Formula  Case  Theory  Remark  +3/+2 trap level above the SnO valence band edge [eV]  +3/+1 trap level above the SnO valence band edge [eV]  +1/-1 trap level above the SnO valence band edge [eV]
O vacancy with added H near the interface of amorphous Al₂O₃ on SnO(001)  depth in SnO = 2.7 Å, relative to interface 1  TASK  one site in one model; one charge is only metastable; the passivant doesn't stay bonded at the defect; includes a wider rearrangement of the stack; an unsure charge correction; its depth differs with its charge; the same calculation in HSE06 missed its lab check  0.82  0.74  1.47